First-principles data

compound, system, theory, remark, C_Q (e²qQ/h) of ¹¹⁵In [MHz]
amorphous InGaZnO4, "In atom (bonded to 7 O at 2.08 to 2.61 Å), quenched structure 7, no defects", LAK on r2SCAN geometries, "such values missed their lab check, which had only other elements; a learned potential made the glass", 268